Task: estimate the MACE-MPA-0+D3(BJ) (machine-learned potential) result for rhombohedral CdZnSn₂O₆ in #146 (under biaxial strain of +1% in the (101̄0) plane).
Answer: E_strain 1.541 meV/atom and average in-plane stress (tensile positive) 1.949 GPa

Task: estimate the PBE+D3(BJ) result for trigonal Mo₂S₃Se in #156 (under biaxial strain of -1.5% in the (0001) plane).
Answer: mean atomic volume 17.4 Å³ per atom